Computed values

Cu on the Ni site in TiRh2Ni (space group P4/mmm) (1 in every 8 substituted) was studied in r²SCAN+rVV10, where its energy of substitution equals 0.22 eV.
Within TM, Mo on the W site in Ba2WO5 (space group Pnma) (1 in every 4 substituted) (remark: doubtful: it includes the strain energy of another functional's geometry) is found to have an energy of substitution of 0.75 eV.
Zr on the Lu site in Lu2MnSe4 (space group I4_1/amd) (1 in every 8 substituted) was studied in r2SCAN (remark: doubtful: it includes the strain energy of another functional's geometry), where its energy of substitution equals 1.79 eV.
Within r2SCAN, Al on the Nb site (7-fold site) in Nb5Se4 (space group I4/m) (1 in every 15 substituted) is found to have an energy of substitution of 1.43 eV.
Cd on the In site (site 1 of 2) in Ag2In (space group P-62m) (1 in every 9 substituted) was studied in LDA (remark: doubtful: it includes the strain energy of another functional's geometry), where its energy of substitution equals -0.25 eV.
Ag on the K site in KCuS (space group P6_3/mmc) (1 in every 8 substituted) was studied in r2SCAN, where its energy of substitution equals 2.45 eV.
Si on the B site in CuBSSe (space group I2_12_12_1) (1 in every 10 substituted) was studied in LDA (remark: doubtful: it includes the strain energy of another functional's geometry), where its energy of substitution equals 1.47 eV.
As on the Se site (site 2 of 3) in La3CuSiSe7 (space group P6_3) (1 in every 14 substituted) was studied in PBEsol, where its energy of substitution equals 2.20 eV.